Calculated properties

Formula, Symmetry, System, Theory, Remark, Classical electron capture barrier at charge +3 from the configuration coordinate diagram [eV], Marcus barrier for electron capture in charge state +3 [eV]
HZO, Pc, "N substitutional on O (NO), on the O site with 1 Hf + 2 Zr neighbours at a mean 2.11 Å, net spin 0 μB at charge +3 and 1 μB at charge +2, in a metastable form at charge +2", r2SCAN, "it has rearranged away from the named sites; the carrier changes its orbital on the way; one vibration describes it poorly; from an extrapolated curve; such barriers missed their lab check, and real ones can be far lower", 0.00, 0.10